Computed values

RPBE//rev-vdW-DF2 run on atomic Cl overlayer on Si-terminated PtSi(011), with axes b < a < c, simulation cell of 1.58 nm² in the surface plane (remark: not checked against measurements; the surface itself rearranges) finished: mean formation energy per adsorbate (10.1 per nm², against Cl2(g)) = -1.30 eV
r2SCAN+rVV10 run on one Na atom on a free-standing 1H-MoS2 monolayer with a top-bottom S vacancy pair at the closest possible separation, adsorption minimum, periodically repeated 79-atom sheet finished: highest filled level relative to the vacuum (on the atom's side) = -4.81 eV, lowest empty level relative to the vacuum (on the atom's side) = -4.20 eV
binary-encounter-Bethe (BEB) theory on Hartree-Fock orbitals with an ωB97M-V threshold run on gaseous Hf(OtBu)4, name: tetrakis(tert-butoxo)hafnium (remark: not checked against measurements; Hartree-Fock's electronic state may differ from DFT's) finished: electron-impact ionization rate coefficient (Maxwellian electrons, kT = 2 eV) = 7.8e-16 m³/s, electron-impact ionization rate coefficient (Maxwellian electrons, kT = 3 eV) = 7.2e-15 m³/s, electron-impact ionization rate coefficient (Maxwellian electrons, kT = 5 eV) = 5.3e-14 m³/s, electron-impact ionization rate coefficient (Maxwellian electrons, kT = 10 eV) = 3.1e-13 m³/s
B2GP-PLYP-D3(BJ)//ωB97X-D3(BJ) run on gas-phase dissociation InMe(OiPr) → InMe + OiPr (remark: not checked against measurements) finished: bond dissociation energy at 0 K = 1.96 eV
DFT (r2SCAN) run on β-Ga2O3 (space group C2/m), H on O's site, threefold (two tetrahedral Ga neighbors) O site, charge +1 finished: on-site force constant of H (softest direction) = 2.2 eV/Å², on-site force constant of H (intermediate direction) = 4.2 eV/Å², on-site force constant of H (stiffest direction) = 8.3 eV/Å²
rev-vdW-DF2 run on surface reaction CH3C(CH)OH* → CH3C(CH)O* + H* on the Si-terminated MnP-type RhSi(011) surface (axes b < a < c) (remark: this method missed its lab check) finished: activation barrier from the adsorbed reactant = 0.47 eV
ωB97X-D3(BJ) run on gaseous TaBr4, name: tantalum tetrabromide finished: Hirshfeld charge on the Ta atom = 0.42 e, Hirshfeld charge on each Br atom = -0.11 e, Hirshfeld spin population on the Ta atom = 0.77, Hirshfeld spin population on each Br atom = 0.06
rev-vdW-DF2 run on MoI2 on the Mo/Si-terminated (110) surface of tetragonal MoSi2 finished: net Bader charge on the adsorbate = -0.54 e, work function change on adsorption (one adsorbate per 1.25 nm²) = 0.17 eV, highest harmonic wavenumber of the adsorbate = 235 cm-1
r2SCAN+rVV10 run on Mo (110), bare, HfCl4 adsorbed on a full inhibitor layer of acetylacetone (enol) (bound by Hacac → C5H7O2* + ½ H2; 3.3 per nm²), less one molecule per cell,, lateral cell area: 1.54 nm² (remark: not checked against measurements) finished: molecular adsorption energy (negative if bound) = -1.54 eV
optB88-vdW//rev-vdW-DF2 run on HCl* + O* → OH* + Cl* on NiSi2 (111), Si-terminated surface (remark: the same calculation in rev-vdW-DF2 missed its lab check; the path may rise further; only an estimate, as no saddle converged) finished: activation barrier from the separately adsorbed reactants = 0.05 eV
transition-state theory on optB88-vdW//r2SCAN+rVV10 run on bare W(110), reaction HfCp(NMe2)3 → Hf(C5H5)(NMe2)2* + NMe2* (HfCp(NMe2)3 = (cyclopentadienyl)tris(dimethylamido)hafnium) at a full inhibitor layer of hexanethiol (bound by HexSH → C6H13S* + ½ H2; 6.1 per nm²), less one molecule per cell,, 1.48 nm² cell, gas at 10 Pa (remark: not checked against measurements; from a constrained structure, not a true saddle; the inhibitors move aside, over an unknown barrier; the reference layer relaxed to a lower form; with estimated vibrations) finished: log10 of the rate constant of the reaction from the adsorbed state in s⁻¹ (250 °C) = -84.4
HSE06 on r2SCAN geometries run on an extra Li atom in amorphous Ta3N5, Fermi level at mid-gap (remark: not checked against measurements; a learned potential made the glass) finished: most stable charge state = 1 e
r2SCAN + T-matrix and Boltzmann transport run on monoclinic hafnium oxide (space group #14), vacancy on O's site, threefold-coordinated O site, +2 charge state, free-carrier scattering neglected, defect concentration 1×10²⁰ cm⁻³, directionally averaged (remark: this method missed its lab check on dopants that give free carriers; the defect's scattering is probably a little low; the host's anharmonic force constants fit less well than usual; a lower structure may have been missed; this charge state may not be the stable one) finished: lattice thermal conductivity at 300 K (free paths limited by boundaries to 20 nm) = 4.65 W/(m K), lattice thermal conductivity at 300 K (free paths limited by boundaries to 100 nm) = 6.93 W/(m K), lattice thermal conductivity at 300 K (free paths limited by boundaries to 1000 nm) = 9.52 W/(m K)
DFT (r2SCAN) run on α-quartz SiO2 (space group P3221), Al on Si's site next to N on O's site, charge 0, C1 symmetry, atom: the defect's N, with 1 Si and 1 Al as neighbours finished: on-site force constant (stiffest axis, with all other atoms held) = 31.8 eV/Å², on-site force constant (middle axis, with all other atoms held) = 5.74 eV/Å², on-site force constant (softest axis, with all other atoms held) = 4.17 eV/Å²
optB88-vdW//rev-vdW-DF2 run on reaction Rh(acac)(cod)* → Rh(cyclo[CH2CH2CHCHCH2CHCHCH])(acac)* + H* on Rh(111) precovered with 10.2 H per nm², 1.57 nm² cell, acac: acetylacetonate, cod: 1,5-cyclooctadiene (remark: the same calculation in rev-vdW-DF2 missed its lab check on clean surfaces' barriers) finished: activation barrier from the adsorbed reactant = 1.05 eV
r2SCAN on r2SCAN+rVV10 geometries run on MgO(111) after surface hydroxylation, with 13.1 OH/nm² in bridging positions, intact adsorbed HfCl4, adsorbate coverage of 1.09 per nm² finished: shift of the vacuum level by the adsorbate (relative to the adsorbate-free surface) = 3.97 eV
rev-vdW-DF2 run on clean TiO2 anatase (101), ordered monolayer of the carboxylic acid C5H10O2 (R-COOH → RCOO* + H*, R = butyl, H* on a surface anion), coverage 2.58 molecules nm⁻², 1 per surface cell (remark: this kind of calculation missed its lab check; such tilts were far too large) finished: tilt of the tails from the surface normal = 87 degrees
ωB97X-D3(BJ) run on gaseous SiHCl, name: chlorosilylene finished: Si-H distance = 1.522 Å, Si-Cl distance = 2.074 Å, Cl-Si-H angle = 95 degrees
hybrid DFT (HSE06) run on Gd–Si co-doped polar o-phase ZrO2 (Pca2_1) with Gd on 12.5% and Si on 6.25% of cation sites, compensated by vacancies on 3.12% of O sites, at zero stress, single quasirandom Zr26Gd4Si2O62 supercell without domain walls, tensor axes: 1 long axis, 3 along P (P = 0 in fluorite) (remark: not checked against measurements; the polar phase is strongly distorted; functionals disagree widely) finished: piezoelectric constant e33 = -1.20 C/m²
PBE0-D3(BJ) run on gas-phase reaction BiH2(NH2) → BiH + NH3 finished: magnitude of the transition state's imaginary frequency = 1542 cm-1, Bi-H distance in the transition state (breaking bond) = 1.860 Å, Bi-N distance in the transition state (breaking bond) = 2.328 Å, N-H distance in the transition state (forming bond) = 1.505 Å
LAK on r2SCAN geometries run on InGaZnO4 in the amorphous phase, O atom (bonded to 1 In, 2 Ga and 1 Zn; 3.49 Å from the defect) at interstitial H (charge +1; as a hydroxyl; nearest metals In at 2.4 Å, In at 2.6 Å, Ga at 2.9 Å, In at 3.0 Å and Ga at 3.1 Å) (remark: such values missed their lab check; a learned potential made the glass) finished: quadrupole coupling C_Q of ¹⁷O = 2.98 MHz
rev-vdW-DF2 run on SiCl2CH2CHCH2* → CH2CHCH2* + SiCl2* on Si-terminated IrSi(011) (b < a < c) finished: C-Si distance in the transition state (breaking bond) = 2.45 Å, magnitude of the transition state's imaginary frequency (rigid slab) = 196 cm-1, net Bader charge on the adsorbate in the transition state = -0.05 e, zero-point correction to the forward barrier = -0.01 eV
hybrid DFT (HSE06) run on Si monovacancy in the vicinity of the Si0.75Ge0.25(001)/SiO2 interface with Si0.75Ge0.25 biaxially strained to the Si lattice parameter, 0.6 Å into Si0.75Ge0.25 from interface 2, local environment 2 O + 2 Si (remark: one site in one model; a metastable level; includes a wider rearrangement of the stack; not converged with the cell's size; this method missed its lab check) finished: transition level above valence band of Si0.75Ge0.25 (-1/-2) = 0.76 eV, transition level below conduction band of Si0.75Ge0.25 (-1/-2) = 0.16 eV, transition level above valence band of amorphous SiO2 (-1/-2) = 5.14 eV, transition level below conduction band of amorphous SiO2 (-1/-2) = 2.33 eV
r2SCAN+rVV10 on r2SCAN geometries run on Cu interstitial in a-Si2N2O, mean of per-cell minimum-energy sites (remark: not checked against measurements; a learned potential made the glass; the guest binds to a flaw of the glass in some cells; inside a band) finished: transition level above valence band (+2/+1) = -0.61 eV